DFT results

Calculations on LaCuNiGe2 (I-4m2) with r²SCAN yield a resistivity times mean free path, ρλ (along c) of 9.713 10⁻¹⁶ Ω m².

Calculations on tetragonal SrYAg₂ (P4/mmm, tetragonal) with optB88-vdW yield a resistivity times mean free path, ρλ (along c) of 13.70 10⁻¹⁶ Ω m².

With PBEsol, we obtain for tetragonal SrMg₄ (I4/m, tetragonal) a resistivity times mean free path, ρλ (along c) of 17.74 10⁻¹⁶ Ω m².

Calculations on rhombohedral MgZr₂C (R-3m, rhombohedral) (on the lattice of MgTi2C) with PBEsol yield a resistivity times mean free path, ρλ (along c) of 32.62 10⁻¹⁶ Ω m².

With PBEsol, we obtain for cubic Y₃AlN (Pm-3m, cubic) (+1.6% biaxial strain in the (111) plane, other dimensions held) a resistivity times mean free path, ρλ (along c) of 23.00 10⁻¹⁶ Ω m², an energy relative to the unstrained cell of 7.630 meV/atom and a mean in-plane stress, positive in tension of 3.480 GPa.

Calculations on rhombohedral Ga₂NAs (R3m, rhombohedral) (at 6 GPa) with PBEsol (remark: doubtful: two programs disagree under PBEsol) yield a resistivity times mean free path, ρλ (along c) of 77.61 10⁻¹⁶ Ω m².

Calculations on tetragonal TaGeSb (P4/nmm, tetragonal) with PBEsol (remark: doubtful) yield a resistivity times mean free path, ρλ (along c) of 43.73 10⁻¹⁶ Ω m².

With r²SCAN, we obtain for BaLaCd2Zn2 (P-3m1) a resistivity times mean free path, ρλ (along c) of 41.22 10⁻¹⁶ Ω m².

Calculations on Ag2Cu (P4/mmm) with PBEsol yield a resistivity times mean free path, ρλ (along c) of 8.593 10⁻¹⁶ Ω m².

Calculations on Al2C (P-3m1) with PBEsol yield a resistivity times mean free path, ρλ (along c) of 15.81 10⁻¹⁶ Ω m².

With r²SCAN, we obtain for tetragonal CaTiCu₂Ge (I-4m2, tetragonal) (on the lattice of CaTiIr2Ge) a resistivity times mean free path, ρλ (along c) of 79.55 10⁻¹⁶ Ω m².

Calculations on tetragonal SrAgGaGe₂ (I-4m2, tetragonal) with PBEsol yield a resistivity times mean free path, ρλ (along c) of 29.15 10⁻¹⁶ Ω m².

With r²SCAN, we obtain for tetragonal Zr₂TiGa (P4/mmm, tetragonal) (on the lattice of Zr2TiSn) a resistivity times mean free path, ρλ (along c) of 13.98 10⁻¹⁶ Ω m².

With r²SCAN, we obtain for Mg2NbPd3 (P4/mmm) a resistivity times mean free path, ρλ (along c) of 12.99 10⁻¹⁶ Ω m².

With r²SCAN, we obtain for trigonal Y₂ZnAl₃ (P3m1, trigonal) a resistivity times mean free path, ρλ (along c) of 29.60 10⁻¹⁶ Ω m².

Calculations on tetragonal Sc₃Zn₂Cd (P4/mmm, tetragonal) (on the lattice of Sc3Zn2In) with PBEsol yield a resistivity times mean free path, ρλ (along c) of 13.43 10⁻¹⁶ Ω m².

Calculations on tetragonal YAg₃P (P4mm, tetragonal) with r²SCAN yield a resistivity times mean free path, ρλ (along c) of 19.43 10⁻¹⁶ Ω m².

Calculations on SrMgPdSi2 (I-4m2) with r²SCAN yield a resistivity times mean free path, ρλ (along c) of 17.63 10⁻¹⁶ Ω m².

With r²SCAN, we obtain for tetragonal MgHfZrZn (P4mm, tetragonal) a resistivity times mean free path, ρλ (along c) of 15.01 10⁻¹⁶ Ω m².

Calculations on tetragonal CaIrNiP₂ (I-4m2, tetragonal) with r²SCAN yield a resistivity times mean free path, ρλ (along c) of 11.49 10⁻¹⁶ Ω m².

With PBEsol, we obtain for hexagonal LaPd₂Ga₃ (P6/mmm, hexagonal) (on the lattice of LaCu2Ga3) a resistivity times mean free path, ρλ (along c) of 13.21 10⁻¹⁶ Ω m².

Calculations on AlB2-type MgB₂ with PBEsol yield a resistivity times mean free path, ρλ (along c) of 10.49 10⁻¹⁶ Ω m².

With r²SCAN, we obtain for CoPtSi4 (R-3m) a resistivity times mean free path, ρλ (along c) of 23.46 10⁻¹⁶ Ω m².

Calculations on rhombohedral Mg₂IrAl₃ (R-3m, rhombohedral) with r²SCAN yield a resistivity times mean free path, ρλ (along c) of 15.39 10⁻¹⁶ Ω m².

Calculations on AlB2-type ZrB2 (P6/mmm) with PBEsol yield a resistivity times mean free path, ρλ (along c) of 24.33 10⁻¹⁶ Ω m².

With r²SCAN, we obtain for hexagonal Ga₅Si (P-62m, hexagonal) (remark: doubtful) a resistivity times mean free path, ρλ (along c) of 5.188 10⁻¹⁶ Ω m².

With r²SCAN, we obtain for tetragonal SrTa₂Si₂C (P4/mmm, tetragonal) (on the lattice of SrMo2Si2C) a resistivity times mean free path, ρλ (along c) of 57.75 10⁻¹⁶ Ω m².

Calculations on tetragonal SrPt₃P (I4mm, tetragonal) (on the lattice of CaPt3P) with PBEsol yield a resistivity times mean free path, ρλ (along c) of 7.984 10⁻¹⁶ Ω m².

With r²SCAN, we obtain for tetragonal HfAu₂Zn (P4/mmm, tetragonal) a resistivity times mean free path, ρλ (along c) of 14.64 10⁻¹⁶ Ω m².

With PBEsol, we obtain for hexagonal close-packed Zn a resistivity times mean free path, ρλ (along c) of 7.058 10⁻¹⁶ Ω m².

With r²SCAN, we obtain for trigonal Y₃SbTe₂ (P-3m1, trigonal) a resistivity times mean free path, ρλ (along c) of 16.68 10⁻¹⁶ Ω m².

Calculations on tetragonal BaPdAlSi₂ (I4mm, tetragonal) with r²SCAN yield a resistivity times mean free path, ρλ (along c) of 17.67 10⁻¹⁶ Ω m².